{"compound": "otherwise hydrogen-covered silicon (110) surface", "system": "reaction SiH2Cl2(g) → SiH2Cl* + Cl* (dissociative adsorption) at two bonded surface atoms (bare Si and bare Si), 1.25 nm² cell", "method": "transition-state theory on rev-vdW-DF2//r2SCAN+rVV10", "remark": "r2SCAN+rVV10 missed its lab check on barriers", "log10 of the gas-surface reaction rate in s⁻¹ per free site at a reactant gas pressure of 1 Torr and 400 °C": 2.5, "log10 of the gas-surface reaction rate in s⁻¹ per free site at a reactant gas pressure of 1 Torr and 600 °C": 2.2, "log10 of the gas-surface reaction rate in s⁻¹ per free site at a reactant gas pressure of 1 Torr and 800 °C": 2.1, "log10 of the gas-surface reaction rate in s⁻¹ per free site at a reactant gas pressure of 1 Torr and 1000 °C": 2.0, "log k (base 10, s⁻¹) referenced to the adsorbed state, T = 400 °C": 11.1, "log k (base 10, s⁻¹) referenced to the adsorbed state, T = 600 °C": 11.2}
{"compound": "α-cristobalite SiO2(101), θ(F) = 4.9 nm⁻²", "system": "ligand transfer F* + AlCl2(CH3) → Cl* + AlFCl(CH3), which hands Cl to a top Si atom (originally bonded to 3 O and 1 F), 1.63 nm² cell", "method": "transition-state theory on RPBE//r2SCAN+rVV10", "remark": "r2SCAN+rVV10 missed its lab check on barriers; a higher saddle may lie on the way; the products lie above the transition state", "log10 of the rate of passing over the activation barrier in s⁻¹ per available site, gas reactant at 1 Torr, 150 °C": -13.7, "log10 of the rate of passing over the activation barrier in s⁻¹ per available site, gas reactant at 1 Torr, 250 °C": -11.1, "log10 of the rate of passing over the activation barrier in s⁻¹ per available site, gas reactant at 1 Torr, 350 °C": -9.3}
{"compound": "hydrogen-terminated (100) surface of Si0.5Ge0.5 (2×1 reconstruction, one H per dimer atom)", "system": "reaction Si-H* + TiCl4 → Si-TiCl3* + HCl (ligand exchange on a hydrogen-ended surface), 1.22 nm² cell", "method": "transition-state theory on r2SCAN+rVV10", "remark": "not checked against measurements; one random arrangement of the alloy", "log10 of the gas-surface reaction rate in s⁻¹ per free site at a reactant gas pressure of 1 Torr and 100 °C": -13.6, "log10 of the gas-surface reaction rate in s⁻¹ per free site at a reactant gas pressure of 1 Torr and 200 °C": -10.3, "log10 of the gas-surface reaction rate in s⁻¹ per free site at a reactant gas pressure of 1 Torr and 300 °C": -8.1, "log10 of the gas-surface reaction rate in s⁻¹ per free site at a reactant gas pressure of 1 Torr and 400 °C": -6.5, "log k (base 10, s⁻¹) referenced to the adsorbed state, T = 100 °C": -7.0, "log k (base 10, s⁻¹) referenced to the adsorbed state, T = 200 °C": -2.8}
{"compound": "otherwise H-covered Ge(110)", "system": "reaction GeH3CH3(g) → GeH2CH3* + H* (dissociative adsorption) at two bonded surface atoms (bare Ge and bare Ge), 1.36 nm² cell", "method": "transition-state theory on RPBE//r2SCAN+rVV10", "remark": "r2SCAN+rVV10 missed its lab check on barriers", "log10 of the gas-surface reaction rate in s⁻¹ per free site at a reactant gas pressure of 1 Torr and 300 °C": -7.4, "log10 of the gas-surface reaction rate in s⁻¹ per free site at a reactant gas pressure of 1 Torr and 400 °C": -6.0, "log10 of the gas-surface reaction rate in s⁻¹ per free site at a reactant gas pressure of 1 Torr and 500 °C": -5.0}
{"compound": "NH2/NH-terminated β-Si3N4(0001) (6.0 NH2 nm⁻², 6.0 NH nm⁻²)", "system": "reaction N-SiH2Cl* + N2H4 → N-SiH2(NHNH2)* + HCl (co-reactant's ligand exchange; following N-H* + SiH2Cl2 → N-SiH2Cl* + HCl; the grafted Si is bonded to one NH of the surface), 1.50 nm² cell", "method": "transition-state theory on HSE06-D3(BJ)//r2SCAN+rVV10", "remark": "r2SCAN+rVV10 missed its lab check on barriers; the products lie above the transition state", "log10 of the gas-surface reaction rate in s⁻¹ per free site at a reactant gas pressure of 1 Torr and 100 °C": -1.6, "log10 of the gas-surface reaction rate in s⁻¹ per free site at a reactant gas pressure of 1 Torr and 200 °C": -1.2, "log10 of the gas-surface reaction rate in s⁻¹ per free site at a reactant gas pressure of 1 Torr and 300 °C": -0.9, "log10 of the gas-surface reaction rate in s⁻¹ per free site at a reactant gas pressure of 1 Torr and 400 °C": -0.7, "log k (base 10, s⁻¹) referenced to the adsorbed state, T = 100 °C": 4.8, "log k (base 10, s⁻¹) referenced to the adsorbed state, T = 200 °C": 6.1}